Simulation summary

Co3PdSi8 in Cmmm, at p = 4 GPa
functional: GFN1-xTB (tight binding)
volume per atom: 14.0 Å³/atom